Computed values

crystal  space group  case  measured  functional  remark  result
Ni5SiP  P4/mmm  -  -  BLYP  doubtful: it includes the strain energy of another functional's geometry  formation energy -0.30 eV per atom
cubic spinel zinc germanate  Fd-3m  -  Zn2GeO4 (R-3): refractive index 1.802 (at 589 nm, greatest principal value)  r2SCAN+D3(BJ)-ATM  -  mean electronic relative permittivity 4.111; long-wavelength refractive index (mean over directions) 2.028; birefringence (extraordinary less ordinary index) 0.000
AuInSn2  P4/mmm  -  -  hybrid DFT (HSE06)  -  formation energy 0.02 eV per atom
ScTlGeBr6  P312  -  -  DFT (PBEsol)  -  hole mass (harmonic mean over directions) 2.331 m_e; shear modulus (Hill average) 6.08 GPa; Young's modulus (Hill average) 16.27 GPa; elastic constant C11 34.16 GPa; elastic constant C12 20.79 GPa
rhombohedral magnesium zinc sulfide MgZnS2  R3m  -  -  r2SCAN+rVV10  -  volume 20.9 Å³ per atom
monoclinic BeMgCd2TeSe3  Cm  -  -  r2SCAN-L  -  volume 26.5 Å³ per atom
tetragonal beryllium magnesium selenide BeMg3Se4  I-42m  -  -  B3LYP+SOC  -  calculated band gap 4.06 eV
monoclinic K2SnCl2I4  C2/m  -  -  hybrid DFT (HSE06)  -  calculated smallest direct gap 1.726 eV; hole mass (harmonic mean over directions) 0.928 m_e
monoclinic Ni5Pd3Ag2 intermetallic  C2  -  -  BLYP  doubtful: it includes the strain energy of another functional's geometry  energy of mixing from Pd4Ag and Ni4Ag in the Immm structure 33.95 meV/atom
ScAlN2  Pmmn  +3% uniaxial strain along [100]  -  PBEsol on HSE06 bands + spin-orbit coupling  -  electron mobility at 300 K (mean over directions) 266.3 cm²/(V s); electron mobility at 300 K (along the stress) 256.3 cm²/(V s); electron mobility at 300 K (across the stress, on average) 271.3 cm²/(V s); hole mobility at 300 K (mean over directions) 159.0 cm²/(V s); hole mobility at 300 K (along the stress) 64.77 cm²/(V s); hole mobility at 300 K (across the stress, on average) 206.1 cm²/(V s)
monoclinic lithium zirconate (Li2ZrO3)  C2/c  -  -  DFT (r2SCAN)  -  volume 11.9 Å³ per atom
trigonal Ir2Ni intermetallic  P-3m1  +2% uniaxial strain along [11-20], other dimensions held  -  DFT (PBEsol)  -  lowest optical phonon at the zone centre (negative if imaginary) 94.46 cm⁻¹
tetragonal Li2ClI  I-42d  -1.5% biaxial strain in the (001) plane  -  evGW0@PBEsol  -  calculated smallest direct gap 6.862 eV
tetragonal Co2FeSn intermetallic  P4/mmm  -  -  PET-OMat-S (machine-learned potential)  -  lowest optical phonon at the zone centre (negative if imaginary) 110.7 cm⁻¹
monoclinic sodium magnesium zirconium selenide Na2MgZrSe4  P2/m  +1% biaxial strain in the (010) plane  -  mTASK  -  calculated band gap 1.65 eV
PtAs2  C2/c  -  -  DFT (r2SCAN)  doubtful  hole mass (harmonic mean over directions) 0.948 m_e
monoclinic TiTa4Mo intermetallic  C2/m  -  -  DFT (PBEsol)  -  elastic Debye temperature 277.8 K
hexagonal Hf2N2Se  P6_3/mmc  -  -  DFT (r2SCAN)  without LO-TO splitting  highest zone-center phonon frequency 645 cm⁻¹
trigonal TlSiS3  P-31m  -  -  HSE06+D3(BJ)  -  volume 21.4 Å³ per atom
paramontroseite vanadium dioxide  -  -  -  PBEsol+DMFT  -  largest lasting moment of a d shell in the paramagnet 0.713 μB; largest instantaneous moment of a d shell 1.587 μB; mass enhancement of the quasiparticles 2.127
monoclinic rubidium sodium gallium iodide Rb2NaGaI4  P2/m  -  -  hybrid DFT (HSE06)  -  calculated smallest direct gap 3.922 eV
Ba2C  P4/nmm  -  -  vdW-DF2  -  volume 49.9 Å³ per atom
4H-Ag  P63/mmc  -2% biaxial strain in the (0001) plane  -  hybrid DFT (HSE06)  doubtful  energy relative to the unstrained cell 8.130 meV/atom
monoclinic yttrium tungsten nitride YWN3  Pm  -  -  rev-vdW-DF2  -  mean electron effective mass 0.33 electron masses
rhombohedral barium lutetium oxide Ba3Lu4O9  R32  -  -  MS0  doubtful: it includes the strain energy of another functional's geometry  formation energy -3.39 eV per atom
Mg6SnO8  Fm-3m  -  -  rSCAN  -  calculated band gap 4.62 eV
monoclinic In2AlGaAs2Sb2  Pm  -  -  PET-OMat-S (machine-learned potential)  -  bulk modulus 47 GPa
monoclinic Au2In2SeS3  Cm  -  -  TASK  -  hole mass (harmonic mean over directions) 0.784 m_e
triclinic AgCuCdSnSe2S2  P1  -  -  DFT (r2SCAN)  -  formation energy -0.46 eV per atom
orthorhombic TaNb2 intermetallic  Cmcm  -  -  DFT (r2SCAN)  without LO-TO splitting  highest zone-center phonon frequency 202 cm⁻¹
rhombohedral Zn6S3Se2Te  R3m  -  -  DFT (PBEsol)  without LO-TO splitting  highest zone-center phonon frequency 333 cm⁻¹
tetragonal Ga2SbSe  P4/mmm  -  -  MACE-MPA-0 (machine-learned potential)  -  shear modulus (Hill average) 26.31 GPa; Young's modulus (Hill average) 65.91 GPa; elastic constant C11 72.69 GPa; elastic constant C12 44.18 GPa; elastic constant C13 14.98 GPa; elastic constant C33 105.8 GPa